Crystal	Space group	System	Method	Remark	Result
GaN	-	complex of a B-on-Ga substitution and a missing Ga atom (B_Ga–V_Ga), charge -2, spin 1/2, about C1 symmetry, nucleus: Ga with 4 N at 1.92 to 2.00 Å, 3.26 Å from the atom with the most spin	r²SCAN on HSE06 geometries	the isotropic part lacks core polarization; in a test radical the isotropic part was over 25% off the all-electron value	isotropic ⁶⁹Ga hyperfine coupling a -6.44 MHz; axial ⁶⁹Ga hyperfine coupling b (A∥ = a + 2b) 0.59 MHz
a-SiO₂ surface covered with fluorine at 4.1 atoms/nm²	-	reaction F* + SiMe3(NMe2) → NMe2* + SiMe3F (SiMe3(NMe2) = (dimethylamino)trimethylsilane), cell footprint 1.45 nm², gas pressure set to 10 Pa	transition-state theory on ωB97M-V//r²SCAN+rVV10	r2SCAN+rVV10 missed its lab check on sticking probabilities; one patch of a glass that a learned potential made; the slab has a lower form; with estimated vibrations	log10 of the rate constant of the reaction from the adsorbed state in s⁻¹ (250 °C) -0.4
the reaction NH* → H* + N* on Si/Ti-terminated Ti5Si3(0001)	-	-	harmonic transition-state theory on r²SCAN+rVV10//rev-vdW-DF2	the same calculation in rev-vdW-DF2 missed its lab check on barriers; run without spin, with rev-vdW-DF2's change with spin added; the program warned about an electronic state	log10 of the forward rate constant in s⁻¹ (200 °C) 3.3; log10 of the forward rate constant in s⁻¹ (300 °C) 5.0; log10 of the forward rate constant in s⁻¹ (400 °C) 6.2; log10 of the backward rate constant in s⁻¹ (300 °C, per site at unit coverages) -6.7
the aqueous cleavage of the Si-Sn bond of SiH2(OH)-SnH3 (a cluster model of SiGeSn) by water	-	3 further explicit waters, in pure water, direct path with no adduct	LC-ωPBE-D3(BJ)/SMD//B3LYP-D4	this method missed its lab check; the change with temperature is unreliable	log10 of the Eyring rate per bond in s⁻¹ (80 °C, in pure water) 0.5; log10 of the Eyring rate per bond in s⁻¹ (160 °C, in pure water) 1.4
MoOF₄ + HOSiH₂OSiH₂OH → MoO(OSiH₂OSiH₂OH)F₃ + HF transition state (gas phase)	-	singlet path; second reactant: a molecular model of a pair of neighbouring silanols; surface modeled: silica	ωB97X-D3(BJ)	-	magnitude of the imaginary frequency 728 cm-1; total Hirshfeld charge on the first reactant's atoms -0.02 e
gaseous CH2I2	-	name: diiodomethane	r²SCAN-D4//ωB97X-D3(BJ)	not checked against measurements; not a one-electron transition, so may not be a spectrum's first strong band	anion vertical detachment energy (the anion is in loosely held pieces) 3.15 eV
non-crystalline In–Ga–Zn oxide with [In]:[Ga]:[Zn] = 1:3:2	-	In atom (bonded to 6 O at 2.04 to 2.27 Å), no defects, quench #5	LAK on r²SCAN geometries	such values missed their lab check, which had only other elements; a learned potential made the glass	quadrupole coupling C_Q of ¹¹⁵In -134 MHz
aqueous-phase scission of the gallium–arsenic bond in Ga(OH)₂(H₂O)-AsH₂ (a molecular model for GaAs) by the OH⁻ ion	-	extra explicit H2O: 2, etchant: 1 mol/L, reaction type: hydrolysis	ωB97M-V/SMD//B3LYP-D4	this method missed its lab check; the metal has fewer neighbors than in many solids, so may react far more easily than its film; the metal may hold too few waters; ωB97M-V's barriers on metals are below measured ones	gas-phase electronic part of the Gibbs energy barrier at 25 °C 90.6 kJ/mol; continuum solvation part of the Gibbs energy barrier at 25 °C -1.3 kJ/mol; zero-point part of the Gibbs energy barrier at 25 °C -3.3 kJ/mol; thermal enthalpy part of the Gibbs energy barrier at 25 °C -1.6 kJ/mol; entropic (-TΔS) part of the Gibbs energy barrier at 25 °C 4.1 kJ/mol
CCHCH₂CCCH₂CH₂CHO + O → CCHCH₂CCCH₂CH₂CO + OH reaction with all species adsorbed on Ru(0001)	-	-	optB88-vdW//rev-vdW-DF2	the same calculation in rev-vdW-DF2 missed its lab check; a lower path, on which other bonds change too, may exist	activation barrier from the separately adsorbed reactants 1.71 eV
amorphous Al2O3 between W(110) electrodes	-	Al atom (bonded to 3 O at 1.81 to 2.02 Å and 1 W at 2.69 Å; 2.6 Å into the amorphous Al2O3 from the electrode's outer plane) in a stack	PBEsol ΔSCF on r²SCAN geometries	atoms' shifts narrowly missed their lab check; one small model of the interface; the stack has a lower, rebuilt form; the oxide's binding energies are probably too high	core-level Al 2p binding energy (from the Fermi level, calibrated to one measured line) 73.98 eV
CH₃CH(CH₃)NCCH₂ adspecies on the Si termination of CoSi₂(111)	-	-	optB88-vdW//rev-vdW-DF2	the same calculation in rev-vdW-DF2 missed its lab check on binding energies	harmonic free energy of adsorption at 10 Pa (200 °C) -0.88 eV; harmonic free energy of adsorption at 10 Pa (300 °C) -0.57 eV; harmonic free energy of adsorption at 10 Pa (400 °C) -0.26 eV
Ti(CH3CH(CH3)O)2(NH3) adsorbed on N/Ti-terminated TiN(100)	-	-	rev-vdW-DF2	-	net Bader charge on the adsorbate 0.03 e; work function change on adsorption (one adsorbate per 1.34 nm²) -0.82 eV; highest harmonic wavenumber of the adsorbate 3444 cm-1
Hf₀.₅Zr₀.₅O₂ in the tetragonal P42/nmc structure with Lu replacing 6.25% of the cations, charge-balanced by vacancies on 1.56% of the O sites	-	-2% biaxial strain relative to the polar phase's (111) plane, lowest-energy orientation for this phase, one Hf₁₅Zr₁₅Lu₂O₆₃ SQS cell	r2SCAN	the same calculation in r2SCAN+rVV10 missed its lab check; the tetragonal cell is distorted, and is tetragonal only on average	mean static permittivity (at fixed strain) 33.9; static permittivity normal to the film (at fixed strain, with its fourfold axis at about 55° to the film's normal) 34.7; lowest principal static permittivity (at fixed strain) 19.4; middle principal static permittivity (at fixed strain) 40.3; highest principal static permittivity (at fixed strain) 42.0
CCHCC* dissociation into CHC* and C2* on the Al/Ir-terminated IrAl(110) surface	-	-	r²SCAN+rVV10//rev-vdW-DF2	the same calculation in rev-vdW-DF2 missed its lab check	activation barrier from the adsorbed reactant 1.10 eV
non-crystalline In–Ga–Zn oxide with [In]:[Ga]:[Zn] = 5:1:6	-	Zn atom (neighbours O at 1.95, 1.98 and 2.08 Å; H at 1.75 Å; nearest metal Zn at 2.80 Å; 1.75 Å from the defect) at interstitial H (charge -1; as H on metal; nearest metals Zn at 1.7 Å, Zn at 1.8 Å, Zn at 2.7 Å, Zn at 3.1 Å and Zn at 3.2 Å)	r²SCAN ΔSCF	not checked against measurements; a learned potential made the glass; usually not the lowest form at this charge; without the cell's charged background, about 0.2 eV higher per unit of positive charge	core-level Zn 2p binding-energy shift (relative to its element's mean in the defect-free film) 0.05 eV
O vacancy with one H inside, in amorphous GaZnO (cation ratio Ga:Zn = 1:5)	-	mean across sites	HISS + transition-state theory with r²SCAN prefactors	a learned potential made the glass; not checked against measurements	log10 of the lowest-barrier hop's rate per second (charge +1, H moves among the metals, at 100 °C) -7.6; log10 of the lowest-barrier hop's rate per second (charge +1, H moves among the metals, at 250 °C) -1.5; log10 of the lowest-barrier hop's rate per second (charge +1, H moves among the metals, at 400 °C) 1.8
gas-phase reaction Si(CH3)3(N(CH3)2) + B(OH)(OSiH3)2 → Si(CH3)3(OB(OSiH3)2) + HN(CH3)2	-	second reactant: a molecular model of boron's hydroxyl; surface modeled: silica	transition-state theory with Eckart tunneling on PBE0-D3(BJ)//ωB97X-D3(BJ)	not checked against measurements; part of the path wasn't followed, so the barrier may be higher	log10 of the rate constant in cm³ molecule⁻¹ s⁻¹ (100 °C, high-pressure limit) -22.1; log10 of the rate constant in cm³ molecule⁻¹ s⁻¹ (200 °C, high-pressure limit) -20.9; log10 of the rate constant in cm³ molecule⁻¹ s⁻¹ (300 °C, high-pressure limit) -20.1; log10 of the rate constant in cm³ molecule⁻¹ s⁻¹ (400 °C, high-pressure limit) -19.6
fcc Ir(100) roughened by a half-monolayer strip of its own atoms between two straight steps	-	step spacing ≈ 13.6 Å, surface cell area 74 Å²	PBEsol + Boltzmann transport	the same calculation in r2SCAN missed its lab check	diffuseness 1 - p of electron scattering (share of drift momentum lost, 0 if specular) 0.551; added resistivity times thickness per surface of a thick film (averaged over current directions) 4.04 μΩ cm nm; added resistivity times thickness per surface of a thick film (current along [011], parallel to the steps) 3.18 μΩ cm nm; added resistivity times thickness per surface of a thick film (current along [01-1], across the steps) 4.89 μΩ cm nm
amorphous Ga-Zn oxide (Ga:Zn = 2:1)	-	O atom (neighbours Ga at 1.96 Å (which has 4 O), Ga at 2.00 Å (3 O), Ga at 2.11 Å (4 O), Ga at 2.14 Å (5 O); 3.16 Å from the defect) at an O vacancy holding one H (charge 0; as H on metal; the missing O was bonded to 2 Ga and 2 Zn; nearest metals Zn at 1.7 Å, Ga at 2.1 Å, Zn at 2.4 Å, Ga at 2.5 Å and Ga at 3.5 Å)	HSE06 on r²SCAN geometries	not checked against measurements; a learned potential made the glass; this form is never the stable one in HSE06	isotropic ¹⁷O hyperfine coupling -159 MHz; principal ¹⁷O hyperfine value (smallest in size) -141 MHz; principal ¹⁷O hyperfine value (middle in size) -142 MHz; principal ¹⁷O hyperfine value (largest in size) -193 MHz
a-Al₂O₃ (7.2 OH/nm²)	-	reaction O-H* + MoOF4 → O-MoOF3* + HF at a full inhibitor layer of (dimethylamino)trimethylsilane (bound by SiMe3(NMe2) + H* → SiC3H9* + C2H7N; 2.7 per nm²), cell footprint 1.11 nm², gas pressure set to 10 Pa	transition-state theory on HSE06-D3(BJ)//r²SCAN+rVV10	not checked against measurements; one patch of a glass that a learned potential made; the slab has a lower form; with estimated vibrations	log10 of the net rate per site in s⁻¹, ignoring competing reactions (250 °C) -3.7; log10 of the net rate per site in s⁻¹, ignoring competing reactions (400 °C) -2.9; log10 of the net rate per site in s⁻¹, ignoring competing reactions (550 °C) -2.3
amorphous InGaZnO4 of low density (5.24 g/cm³)	-	Zn atom (with a share of the trapped electrons; neighbours O at 1.93 and 1.96 Å; nearest metal In at 2.60 Å; 1.67 Å from the defect) at an O vacancy (charge 0; the missing O was bonded to 1 In, 1 Ga and 1 Zn; nearest metals Zn at 1.7 Å, In at 1.7 Å, Ga at 2.8 Å, In at 3.1 Å and Ga at 3.3 Å)	LAK on r²SCAN geometries	such values missed their lab check; a learned potential made the glass	quadrupole coupling C_Q of ⁶⁷Zn 44.2 MHz; field-gradient asymmetry η 0.23
bare (110) face of tungsten	-	butylphosphonic acid adsorbed, simulation cell cross-section 1.13 nm²	r²SCAN+rVV10	-	change in the cell's dipole moment on adsorption (positive if its positive end points outward) 0.64 e Å; change in work function on adsorption -1.03 eV; zero-point correction to the adsorption energy -0.01 eV; harmonic entropy of adsorption (250 °C, 1 bar) -218 J/(mol K)
non-crystalline In–Ga–Zn oxide with [In]:[Ga]:[Zn] = 1:1:2	-	Ga atom (neighbours O at 1.77, 1.83, 1.86 and 2.06 Å; nearest metal Ga at 2.74 Å; 3.21 Å from the defect) at an O vacancy (charge +2; the missing O was bonded to 2 Ga and 1 Zn; nearest metals Zn at 1.9 Å, Ga at 2.2 Å, Zn at 2.5 Å, Zn at 2.6 Å and Ga at 2.9 Å)	HSE06 on r²SCAN geometries	such values missed their lab check; a learned potential made the glass; includes a lasting rearrangement of the glass	quadrupole coupling C_Q of ⁷¹Ga 38.0 MHz; field-gradient asymmetry η 0.74
ordered In₀.₁₂₅Al₀.₈₇₅N	Cm	Cr-on-Al substitution (Cr_Al), ordered compound, not a random alloy, Wyckoff site 4b, 4 × N at d_avg = 1.89 Å	G₀W₀@r²SCAN + r²SCAN relaxation energies	less sure for a partly filled d or f shell; a charge may not be stable; an unsure finite-size correction; the host's gap may be too narrow; not converged with the cell's size; not checked against measurements	transition level above valence band (+3/+2) 0.20 eV
cyclo[C(CH₂CH₃)(SiI₃)CHCHCHCH]* → cyclo[C(CH₂CH₃)(SiI₂)CHCHCHCH]* + I* on Ni-terminated δ-Ni₂Si(100) (axes b < a < c)	-	-	harmonic transition-state theory on rev-vdW-DF2	this method missed its lab check on barriers	log10 of the forward rate constant in s⁻¹ (200 °C) 8.9; log10 of the forward rate constant in s⁻¹ (300 °C) 9.5; log10 of the forward rate constant in s⁻¹ (400 °C) 9.9; log10 of the backward rate constant in s⁻¹ (300 °C, per site at unit coverages) -13.7; log10 of the reaction probability per collision from the gas (300 °C) 0.0
gas-phase dissociative ionization e⁻ + ZnMe(OPh) → Zn(OPh) + CH3⁺ + 2 e⁻	-	-	ωB97M-V//ωB97X-D3(BJ)	not checked against measurements	thermochemical threshold energy at 0 K 13.01 eV
surface reaction MoF* + H* = Mo* + HF* on the (321) facet of Mo	-	-	harmonic transition-state theory on optB88-vdW//rev-vdW-DF2	the same calculation in rev-vdW-DF2 missed its lab check on barriers	log10 of the forward rate constant in s⁻¹ (200 °C, per site at unit coverages) -10.6; log10 of the forward rate constant in s⁻¹ (300 °C, per site at unit coverages) -6.4; log10 of the forward rate constant in s⁻¹ (400 °C, per site at unit coverages) -3.5; log10 of the backward rate constant in s⁻¹ (300 °C, per site at unit coverages) 11.0
InP	-	complex of a missing In atom and a missing P atom (V_In–V_P), most stable geometry for each charge state	r2SCAN	-	lowest principal value of the elastic dipole (positive if it expands the crystal) (charge 0) -3.1 eV; middle principal value of the elastic dipole (positive if it expands the crystal) (charge 0) -0.1 eV; highest principal value of the elastic dipole (positive if it expands the crystal) (charge 0) -0.1 eV
β-Ga₂O₃ (space group C2/m) doped with 6.3×10²⁰ cm⁻³ Cl substituting for 1.11% of the O	-	periodic array of neutral dopants, site beside 3 Ga (1 of them tetrahedral), at the undoped r2SCAN lattice, no spin-orbit coupling	r2SCAN	the same calculation in HSE06 missed its lab check	optical effective mass along a (undoped host with as many electrons in rigid bands) 0.398 m_e; optical effective mass along b (undoped host with as many electrons in rigid bands) 0.391 m_e; optical effective mass normal to a and b (undoped host with as many electrons in rigid bands) 0.382 m_e
amorphous In-Zn oxide (In:Zn = 1:1)	-	O atom (bonded to 4 In; 2.64 Å from the defect) at an O vacancy holding two H (charge 0; as two H on metals; the missing O was bonded to 3 In and 1 Zn; nearest metals Zn at 1.9 Å, In at 2.1 Å, In at 2.2 Å, In at 2.7 Å and Zn at 3.2 Å)	r2SCAN	not checked against measurements; a learned potential made the glass; with the core hole its sign may differ	initial-state O 1s binding-energy shift (relative to its element's mean in the defect-free film) -0.27 eV; initial-state O 1s binding-energy shift (relative to the same atom without the defect) -0.11 eV
aqueous cleavage of the Si-O bond of SiF2-O in the ring SiF2O(SiH2O)4 (a cluster model of SiO2) by HF2⁻	-	3 additional explicit water molecules, 1 M etchant, associative mechanism	r²SCAN-D4/SMD//B3LYP-D4	this method missed its lab check	Gibbs energy of the fourth transition state relative to the separated reactants (Si-O breaks, 25 °C) -5.2 kJ/mol; Gibbs energy of the product complex relative to the separated reactants (25 °C) -19.2 kJ/mol
beta-Si₃N₄	-	complex of a Ti-on-Si substitution and an interstitial H atom (Ti_Si–Hᵢ), charge 0, Cs symmetry, local vibrational mode: the highest of 3, mainly a stretch of N-H	r2SCAN	-	share of the mode's kinetic energy (on the defect's H) 0.94; share of the mode's kinetic energy (on an N 1.03 Å from the defect's H) 0.06; angle of the motion from the c axis (for the defect's H) 90 degrees